Calculated properties

- CdNiY2 (P21/m): DFT (r2SCAN) E_f -0.32 eV atom⁻¹
- Sc2Zn2S2Se3 (P-3m1): DFT (LDA) E_f -1.02 eV atom⁻¹